First-principles data

Ti2Ni9In in P4/mmm, tetragonal
functional: r2SCAN
imaginary part of the interband dielectric function at 3 eV: 17
imaginary part of the interband dielectric function at 5 eV: 7.0

Sr2CuAu3Ge4 in P-4m2, tetragonal
functional: r2SCAN
imaginary part of the interband dielectric function at 0.5 eV: 75
imaginary part of the interband dielectric function at 0.75 eV: 35
imaginary part of the interband dielectric function at 1 eV: 25
imaginary part of the interband dielectric function at 1.25 eV: 22
imaginary part of the interband dielectric function at 1.5 eV: 14
imaginary part of the interband dielectric function at 2 eV: 8.8

MnAu3Zn4 in I4/mmm, tetragonal
functional: r2SCAN
imaginary part of the interband dielectric function at 0.5 eV: 41
imaginary part of the interband dielectric function at 0.75 eV: 23
imaginary part of the interband dielectric function at 1 eV: 19
imaginary part of the interband dielectric function at 1.25 eV: 18
imaginary part of the interband dielectric function at 1.5 eV: 21
imaginary part of the interband dielectric function at 2 eV: 17

Pt4BiP in C2/m, monoclinic
functional: r2SCAN
imaginary part of the interband dielectric function at 0.5 eV: 67
imaginary part of the interband dielectric function at 0.75 eV: 43
imaginary part of the interband dielectric function at 1 eV: 39
imaginary part of the interband dielectric function at 1.25 eV: 37
imaginary part of the interband dielectric function at 1.5 eV: 32
imaginary part of the interband dielectric function at 2 eV: 22

Ba2Zn3Ga5 in Ibam, orthorhombic
functional: r2SCAN
imaginary part of the interband dielectric function at 0.5 eV: 68
imaginary part of the interband dielectric function at 0.75 eV: 32
imaginary part of the interband dielectric function at 1 eV: 22
imaginary part of the interband dielectric function at 1.25 eV: 21
imaginary part of the interband dielectric function at 1.5 eV: 19
imaginary part of the interband dielectric function at 2 eV: 20

SrAg3Mn4O12 in Im-3
functional: r2SCAN+U
imaginary part of the interband dielectric function at 3 eV: 7.6
imaginary part of the interband dielectric function at 5 eV: 4.1

Mg4NiCu in P6_222, hexagonal
functional: r2SCAN
imaginary part of the interband dielectric function at 3 eV: 8.0
imaginary part of the interband dielectric function at 5 eV: 2.6

Pt5Zn2Al in Pbam, orthorhombic
functional: r2SCAN
imaginary part of the interband dielectric function at 0.5 eV: 65
imaginary part of the interband dielectric function at 0.75 eV: 49
imaginary part of the interband dielectric function at 1 eV: 38
imaginary part of the interband dielectric function at 1.25 eV: 44
imaginary part of the interband dielectric function at 1.5 eV: 49
imaginary part of the interband dielectric function at 2 eV: 24

Ca2Ag in Pnma
functional: r2SCAN
imaginary part of the interband dielectric function at 3 eV: 2.0
imaginary part of the interband dielectric function at 5 eV: 2.7

RhCuSi in P4/nmm
functional: r2SCAN
imaginary part of the interband dielectric function at 0.5 eV: 11
imaginary part of the interband dielectric function at 0.75 eV: 13
imaginary part of the interband dielectric function at 1 eV: 15
imaginary part of the interband dielectric function at 1.25 eV: 19
imaginary part of the interband dielectric function at 1.5 eV: 21
imaginary part of the interband dielectric function at 2 eV: 24

Zr4Co4Si7 in I4/mmm, tetragonal
functional: r2SCAN
imaginary part of the interband dielectric function at 0.5 eV: 77
imaginary part of the interband dielectric function at 0.75 eV: 51
imaginary part of the interband dielectric function at 1 eV: 31
imaginary part of the interband dielectric function at 1.25 eV: 26
imaginary part of the interband dielectric function at 1.5 eV: 20
imaginary part of the interband dielectric function at 2 eV: 16

La2Pt2Au3 in C2/m
functional: r2SCAN
imaginary part of the interband dielectric function at 0.5 eV: 51
imaginary part of the interband dielectric function at 0.75 eV: 34
imaginary part of the interband dielectric function at 1 eV: 28
imaginary part of the interband dielectric function at 1.25 eV: 20
imaginary part of the interband dielectric function at 1.5 eV: 19
imaginary part of the interband dielectric function at 2 eV: 13